Simulation summary

G0W0 with the Wannier-Mott model (from r²SCAN) run on ordered GeSe0.875S0.125 (P-1) (remark: with the binding by the Wannier-Mott model) finished: calculated Eg^opt (G0W0+BSE) = 1.58 eV
G0W0 with the Bethe-Salpeter equation (from r²SCAN) run on Ag1 F6 O2 Sb1 Se1 (P21/c) finished: calculated Eg^opt (G0W0+BSE) = 2.31 eV, lowest direct excitonic transition energy from G₀W₀ and the Bethe–Salpeter equation = 2.31 eV, calculated exciton binding energy included in the optical gap = 2.29 eV
G0W0 with the Wannier-Mott model (from r²SCAN) run on B4 Mo1 Y1 (Pbam) (remark: estimated for the indirect exciton, with the direct one at 0.50 eV, and with the binding by the Wannier-Mott model) finished: calculated Eg^opt (G0W0+BSE) = 0.39 eV [observed: band gap = 0.28 eV (resistivity vs temperature)]
G0W0 with the Bethe-Salpeter equation (from r²SCAN) run on ordered Hf0.25Zr0.75O2 (P1) (remark: estimated for the indirect exciton, with the direct one at 5.47 eV) finished: calculated Eg^opt (G0W0+BSE) = 5.25 eV
G0W0 with the Bethe-Salpeter equation (from r²SCAN) run on Ba1 O3 Zn2 (Cmc21) finished: calculated Eg^opt (G0W0+BSE) = 3.73 eV, lowest direct excitonic transition energy from G₀W₀ and the Bethe–Salpeter equation = 3.73 eV, calculated exciton binding energy included in the optical gap = 0.25 eV
G0W0 with the Bethe-Salpeter equation (from r²SCAN) run on Ce1 O5 Te1 (C2/c) finished: calculated Eg^opt (G0W0+BSE) = 3.52 eV, lowest direct excitonic transition energy from G₀W₀ and the Bethe–Salpeter equation = 3.60 eV, calculated exciton binding energy included in the optical gap = 0.74 eV
G0W0 with the Bethe-Salpeter equation (from r²SCAN) run on pyrochlore lanthanum hafnium oxide finished: calculated Eg^opt (G0W0+BSE) = 6.04 eV, lowest direct excitonic transition energy from G₀W₀ and the Bethe–Salpeter equation = 6.04 eV, calculated exciton binding energy included in the optical gap = 0.43 eV [observed: La2Hf2O7 (Fd-3m): band gap = 5.6 eV (film, photoconductivity)]
G0W0 with the Bethe-Salpeter equation (from r²SCAN) run on Mg1 O5 Zr2 (Cmcm) (remark: estimated for the indirect exciton, with the direct one at 6.01 eV) finished: calculated Eg^opt (G0W0+BSE) = 5.89 eV
G0W0 with the Wannier-Mott model (from r²SCAN) run on Ba3AsP2 (P-62m) (remark: with the binding by the Wannier-Mott model) finished: calculated Eg^opt (G0W0+BSE) = 1.45 eV, lowest direct excitonic transition energy from G₀W₀ and the Bethe–Salpeter equation = 1.50 eV
G0W0 with the Wannier-Mott model (from r²SCAN) run on Mg5Te4S (I-4m2) (remark: with the binding by the Wannier-Mott model) finished: calculated Eg^opt (G0W0+BSE) = 3.83 eV, lowest direct excitonic transition energy from G₀W₀ and the Bethe–Salpeter equation = 3.83 eV
G0W0 with the Bethe-Salpeter equation (from r²SCAN) run on As1 O3 Sc1 (P21/m) (remark: estimated for the indirect exciton, with the direct one at 5.63 eV) finished: calculated Eg^opt (G0W0+BSE) = 5.30 eV
G0W0 with the Bethe-Salpeter equation (from r²SCAN) run on K1 Li1 O7 S2 (P-1) finished: calculated Eg^opt (G0W0+BSE) = 8.09 eV, lowest direct excitonic transition energy from G₀W₀ and the Bethe–Salpeter equation = 8.09 eV, calculated exciton binding energy included in the optical gap = 1.72 eV